When PbUO4 (R-3m) is calculated with the Bethe-Salpeter equation (on r2SCAN's bands), the BSE binding energy of the lowest singlet exciton is 0.350 eV and the exciton singlet–triplet splitting is 21.5 meV. We ran the Bethe-Salpeter equation (on r2SCAN's bands) on K3Ta3O6(BO3)2 (P-62m) and found that its BSE binding energy of the lowest singlet exciton is 0.448 eV, its energy of the first non-dark singlet exciton relative to the lowest singlet is 0.000 meV and its exciton singlet–triplet splitting is 7.3 meV. When CHAsO (Cmc2$_{1}$, #36) is calculated with the Bethe-Salpeter equation (on r2SCAN's bands), the BSE binding energy of the lowest singlet exciton is 0.313 eV, the energy of the first bright exciton relative to the lowest singlet exciton is 0.000 meV, the total oscillator strength of the lowest bright exciton is 0.97 per nm³ and the polarization-maximized oscillator strength of the lowest bright excitonic transition is 2.9 per nm³. When TiBaSi$_{3}$O$_{9}$ (P6$_{3}$, #173) (gap: G0W0) is calculated with the Bethe-Salpeter equation (on r2SCAN's bands), the BSE binding energy of the lowest singlet exciton is 1.824 eV, the energy of the first bright exciton relative to the lowest singlet exciton is 188 meV, the energy of the first non-dark singlet exciton relative to the lowest singlet is 106 meV, the total oscillator strength of the lowest bright exciton is 0.14 per nm³, the polarization-maximized oscillator strength of the lowest bright excitonic transition is 0.4 per nm³ and the exciton singlet–triplet splitting is 196.2 meV. We ran the Bethe-Salpeter equation (on r2SCAN's bands) on α-UO$_{3}$ (P-3m1, #164) and found that its BSE binding energy of the lowest singlet exciton is 0.281 eV, its energy of the first bright exciton relative to the lowest singlet exciton is 19 meV, its total oscillator strength of the lowest bright exciton is 3.24 per nm³, its polarization-maximized oscillator strength of the lowest bright excitonic transition is 4.9 per nm³ and its exciton singlet–triplet splitting is 21.7 meV. We ran the Bethe-Salpeter equation (on r2SCAN's bands) on RaBa3Nb2O9 (P63/m) (gap: G0W0) and found that its BSE binding energy of the lowest singlet exciton is 1.251 eV, its energy of the first non-dark singlet exciton relative to the lowest singlet is 205 meV and its exciton singlet–triplet splitting is 123.4 meV. We ran the Bethe-Salpeter equation (on r2SCAN's bands) on Br$_{3}$Cl (Pma2, #28) and found that its BSE binding energy of the lowest singlet exciton is 1.239 eV, its energy of the first bright exciton relative to the lowest singlet exciton is 90 meV, its total oscillator strength of the lowest bright exciton is 0.36 per nm³, its polarization-maximized oscillator strength of the lowest bright excitonic transition is 1.1 per nm³ and its exciton singlet–triplet splitting is 515.4 meV. When SiHF (Pnma, #62) is calculated with the Bethe-Salpeter equation (on r2SCAN's bands), the BSE binding energy of the lowest singlet exciton is 1.024 eV, the energy of the first bright exciton relative to the lowest singlet exciton is 0.000 meV, the total oscillator strength of the lowest bright exciton is 3.68 per nm³, the polarization-maximized oscillator strength of the lowest bright excitonic transition is 11.0 per nm³ and the exciton singlet–triplet splitting is 351.8 meV. We ran the Bethe-Salpeter equation (on r2SCAN's bands) on BN (R3m, #160) and found that its BSE binding energy of the lowest singlet exciton is 0.692 eV, its energy of the first bright exciton relative to the lowest singlet exciton is 0.000 meV, its total oscillator strength of the lowest bright exciton is 1.76 per nm³ and its exciton singlet–triplet splitting is 62.1 meV. Measurements on BN (hexagonal, P63/mmc) find an exciton binding energy of 130 meV. When Rb$_{2}$Ge$_{2}$Si$_{2}$O$_{7}$ (P-3m1, #164) is calculated with the Bethe-Salpeter equation (on r2SCAN's bands), the BSE binding energy of the lowest singlet exciton is 0.941 eV, the energy of the first bright exciton relative to the lowest singlet exciton is 0.000 meV, the energy of the first non-dark singlet exciton relative to the lowest singlet is 0.000 meV, the total oscillator strength of the lowest bright exciton is 7.12 per nm³, the polarization-maximized oscillator strength of the lowest bright excitonic transition is 10.7 per nm³ and the exciton singlet–triplet splitting is 882.4 meV. When AlO(OH) (Pmn21) (gap: G0W0) is calculated with the Bethe-Salpeter equation (on r2SCAN's bands), the BSE binding energy of the lowest singlet exciton is 0.536 eV, the energy of the first bright exciton relative to the lowest singlet exciton is 0.000 meV, the total oscillator strength of the lowest bright exciton is 1.78 per nm³ and the exciton singlet–triplet splitting is 85.2 meV. We ran the Bethe-Salpeter equation (on r2SCAN's bands) on NHF6 (I-4m2) and found that its BSE binding energy of the lowest singlet exciton is 2.776 eV. We ran the Bethe-Salpeter equation (on r2SCAN's bands) on TiAs$_{2}$O$_{7}$ (C2, #5) (gap: G0W0) and found that its BSE binding energy of the lowest singlet exciton is 1.380 eV, its energy of the first bright exciton relative to the lowest singlet exciton is 126 meV, its energy of the first non-dark singlet exciton relative to the lowest singlet is 0.000 meV, its total oscillator strength of the lowest bright exciton is 0.28 per nm³, its polarization-maximized oscillator strength of the lowest bright excitonic transition is 0.8 per nm³ and its exciton singlet–triplet splitting is 94.6 meV. We ran the Bethe-Salpeter equation (on r2SCAN's bands) on TiLiKS$_{3}$ (C2/c, #15) and found that its BSE binding energy of the lowest singlet exciton is 0.361 eV, its energy of the first bright exciton relative to the lowest singlet exciton is 0.000 meV, its energy of the first non-dark singlet exciton relative to the lowest singlet is 0.000 meV, its total oscillator strength of the lowest bright exciton is 0.84 per nm³, its polarization-maximized oscillator strength of the lowest bright excitonic transition is 2.5 per nm³ and its exciton singlet–triplet splitting is 64.2 meV. When β-SnF$_{2}$ is calculated with the Bethe-Salpeter equation (on r2SCAN's bands), the BSE binding energy of the lowest singlet exciton is 0.828 eV and the exciton singlet–triplet splitting is 849.5 meV. We ran the Bethe-Salpeter equation (on r2SCAN's bands) on Ca$_{3}$O$_{4}$H$_{2}$ (R-3m, #166) and found that its BSE binding energy of the lowest singlet exciton is 0.793 eV, its energy of the first bright exciton relative to the lowest singlet exciton is 14 meV, its energy of the first non-dark singlet exciton relative to the lowest singlet is 14 meV, its total oscillator strength of the lowest bright exciton is 3.52 per nm³, its polarization-maximized oscillator strength of the lowest bright excitonic transition is 5.3 per nm³ and its exciton singlet–triplet splitting is 78.5 meV. We ran the Bethe-Salpeter equation (on r2SCAN's bands) on B$_{4}$N$_{3}$F$_{3}$ (P-62m, #189) and found that its BSE binding energy of the lowest singlet exciton is 1.191 eV, its energy of the first bright exciton relative to the lowest singlet exciton is 0.000 meV, its total oscillator strength of the lowest bright exciton is 10.38 per nm³, its polarization-maximized oscillator strength of the lowest bright excitonic transition is 15.6 per nm³ and its exciton singlet–triplet splitting is 121.9 meV. We ran the Bethe-Salpeter equation (on r2SCAN's bands) on Na3AlH6 (P21/c) and found that its BSE binding energy of the lowest singlet exciton is 0.666 eV and its energy of the first non-dark singlet exciton relative to the lowest singlet is 638 meV. We ran the Bethe-Salpeter equation (on r2SCAN's bands) on RbNaBaH4 (I4mm) and found that its BSE binding energy of the lowest singlet exciton is 0.719 eV and its exciton singlet–triplet splitting is 354.0 meV. When ScKS$_{2}$ (R-3m, #166) is calculated with the Bethe-Salpeter equation (on r2SCAN's bands), the BSE binding energy of the lowest singlet exciton is 0.512 eV, the energy of the first bright exciton relative to the lowest singlet exciton is 64 meV, the energy of the first non-dark singlet exciton relative to the lowest singlet is 64 meV, the total oscillator strength of the lowest bright exciton is 4.76 per nm³, the polarization-maximized oscillator strength of the lowest bright excitonic transition is 7.1 per nm³ and the exciton singlet–triplet splitting is 38.2 meV. We ran the Bethe-Salpeter equation (on r2SCAN's bands) on alpha-AlLiO$_{2}$ (gap: G0W0) and found that its BSE binding energy of the lowest singlet exciton is 0.779 eV, its energy of the first bright exciton relative to the lowest singlet exciton is 0.000 meV, its total oscillator strength of the lowest bright exciton is 11.27 per nm³, its polarization-maximized oscillator strength of the lowest bright excitonic transition is 16.9 per nm³ and its exciton singlet–triplet splitting is 277.7 meV. When GeNCl (Pca21) is calculated with the Bethe-Salpeter equation (on r2SCAN's bands), the BSE binding energy of the lowest singlet exciton is 0.620 eV, the energy of the first bright exciton relative to the lowest singlet exciton is 0.000 meV, the total oscillator strength of the lowest bright exciton is 0.19 per nm³ and the exciton singlet–triplet splitting is 291.5 meV. We ran the Bethe-Salpeter equation (on r2SCAN's bands) on WMgO$_{4}$ (C2/m, #12) (gap: G0W0) and found that its BSE binding energy of the lowest singlet exciton is 1.314 eV, its energy of the first non-dark singlet exciton relative to the lowest singlet is 263 meV and its exciton singlet–triplet splitting is 69.9 meV. We ran the Bethe-Salpeter equation (on r2SCAN's bands) on K$_{4}$H$_{3}$Cl (Pm-3m, #221) and found that its BSE binding energy of the lowest singlet exciton is 1.126 eV, its energy of the first bright exciton relative to the lowest singlet exciton is 0.000 meV, its total oscillator strength of the lowest bright exciton is 6.95 per nm³ and its exciton singlet–triplet splitting is 494.6 meV.